Simulation summary

We ran r2SCAN meta-GGA on LaAg4Al2 (space group I4/mmm) and found that its N_5d(E_F) of La in states/(eV·La atom) is 0.91, its N_4f(E_F) of La in states/(eV·La atom) is 0.096, its N_4d(E_F) of Ag in states/(eV·Ag atom) is 0.057 and its N_3p(E_F) of Al in states/(eV·Al atom) is 0.43.
When lanthanum nickel palladium antimonide (LaNiPdSb₂) (space group P4/nmm) is calculated with r2SCAN meta-GGA, the 4d-projected electron count per Pd site in the occupied bands is 9.3, the occupied Pd 4d band centre relative to E_F is -3.69 eV, the 5s-projected electron count per Sb site in the occupied bands is 1.6, the occupied Sb 5s band centre relative to E_F is -9.95 eV, the 5p-projected electron count per Sb site in the occupied bands is 3.5 and the occupied Sb 5p band centre relative to E_F is -3.69 eV.
When La2YPd2AgIn3 (space group Amm2) is calculated with r2SCAN meta-GGA, the resistivity × MFP, worst axis is 42.5 ×10⁻¹⁶ Ω m².
We ran r2SCAN meta-GGA on intermetallic PaCrAl (space group C2/m) and found that its DOS at E_F with SOC is 0.83 per eV per atom.
We ran r2SCAN meta-GGA on magnesium iron arsenide (Mg₂Fe₃As) (space group R3̄m) and found that its electric field gradient V_zz at Mg is -1.22 ×10²¹ V/m², its electric field gradient asymmetry η at the magnesium nucleus is 0.00, its abs(C_Q) for Mg is 5.86 MHz, its highest nuclear quadrupole resonance frequency of magnesium is 1.76 MHz, its electric field gradient V_zz at Fe is -6.01 ×10²¹ V/m² and its electric field gradient asymmetry η at the iron nucleus is 0.66.
We ran r2SCAN meta-GGA on ZnGaAlF6 (space group P312) and found that its splitting of the top two valence bands is 1.85 eV.
When Fe₄O₉P₂ (space group P2₁/c) is calculated with r2SCAN+U, the ⟨V_Bader⟩(Fe) is 10.4 Å^3, the ⟨V_Bader⟩(P) is 2.8 Å^3 and the ⟨V_Bader⟩(O) is 13.5 Å^3.
We ran r2SCAN meta-GGA on intermetallic La₂FeCo₃ (space group Cmcm) and found that its elastic shear modulus is 27.5 GPa, its Young's modulus of elasticity is 72.7 GPa, its lateral contraction ratio ν is 0.32, its calculated density is 8.06 g/cm3, its bulk modulus (K) is 67.7 GPa and its universal anisotropy is 0.65.
We ran r2SCAN meta-GGA on intermetallic Sr₄NiZn₃ (space group Pmm2) and found that its plasma energy ħω_p is 3.49 eV, its rms Fermi velocity ⟨v_F²⟩^(1/2) is 4.62 ×10⁵ m/s, its product of resistivity and mean free path is 20.5 ×10⁻¹⁶ Ω m², its lowest plasma frequency ω_p is 2.31 eV, its maximum Drude plasma frequency is 4.48 eV and its best-axis ρλ is 13.3 ×10⁻¹⁶ Ω m².
We ran r2SCAN meta-GGA on Cu2AgAu2Zn2 (space group C2/m) and found that its electric field gradient V_zz at Cu is -1.38 ×10²¹ V/m², its electric field gradient asymmetry η at the copper nucleus is 0.30, its abs(C_Q) for Cu is 7.36 MHz, its highest nuclear quadrupole resonance frequency of copper is 3.73 MHz, its electric field gradient V_zz at Ag is -4.69 ×10²¹ V/m² and its electric field gradient asymmetry η at the silver nucleus is 0.12.
When intermetallic Ti₂WRh₉ (space group R3m) is calculated with r2SCAN meta-GGA, the mean atomic volume is 14.0 A^3/atom.
We ran r2SCAN+rVV10 on Hg₃In₂SSe₅ (space group R3) and found that its enthalpy of formation is -0.44 eV/atom.
When Br₆K₂LiSb (space group R3̄) is calculated with HSE06 hybrid DFT, the computed min. direct gap is 3.56 eV, the bandgap calculated with spin–orbit coupling (SOC) is 3.18 eV and the computed direct gap E_g,dir with spin-orbit coupling included is 3.47 eV.
We ran r2SCAN meta-GGA on intermetallic DyMn₁₂ (space group I4̄m2) (remark: metallic, and in good metals electrons carry most of the heat) and found that its B/G is 1.09, its P-wave velocity V_P is 4.75 km s⁻¹, its transverse speed of sound is 3.05 km s⁻¹, its mean sound velocity v_m is 3.35 km s⁻¹, its Debye temperature T_D is 397 K and its κ_min is 0.96 W/(m K).
We ran HSE06 hybrid DFT on Sr4AsBr5 (space group C2/m) and found that its computed bandgap energy is 2.61 eV.
We ran r2SCAN meta-GGA on Ge₂Na₂S₅ (space group Cmcm) and found that its electron density-of-states effective mass is 1.0 m0, its effective density of states at the conduction band edge at 300 K is 2.6e+19 cm^-3, its energy separation between the two lowest conduction bands is 0.11 eV, its m_h* is 1.9 m0, its effective hole mass for density of states calculations is 8.0 m0 and its effective density of states in the valence band at 300 K is 5.7e+20 cm^-3.